DFT results

Within LAK, PbCdTe<sub>2</sub> [R3m] is found to have a direction-averaged hole mass m<sub>h</sub> (harmonic mean) of 0.537 m₀.

TiTaNbSi3 [I4mm] was studied in r²SCAN, where its volume equals 16.8 Å³/atom.

Within HSE06@PBE, HfZrSi2O8 [I-4m2] (-2.4% uniaxial strain along [100], other dimensions held) is found to have a calculated lowest direct bandgap of 7.585 eV.

PbSnSTe [Pmmn] (+2.4% uniaxial strain along [001]) was studied in r²SCAN (remark: without LO-TO splitting), where its ω<sub>max</sub>(Γ) equals 175 cm⁻¹.

Co<sub>3</sub>MnLi<sub>4</sub>O<sub>8</sub> [R-3m] was studied in PBE (remark: doubtful), where its electronic density of states near the Fermi level (within about 0.4 eV) equals 0.269 states/eV per atom and its spin polarization near the Fermi level equals -73.16 %.

InGaBSb3 [Cm] (+1% uniaxial strain along [010]) was studied in optB88-vdW, where its electronic density of states near the Fermi level (within about 0.4 eV) equals 0.107 states/eV per atom.

Within PET-OMat-S (machine-learned potential), CrMo<sub>2</sub>NbN<sub>4</sub> [P2/m] is found to have a volume of 9.9 Å³/atom.

Within BLYP, AlMg<sub>14</sub>Sb [P-6m2] is found to have a volume of 23.2 Å³/atom.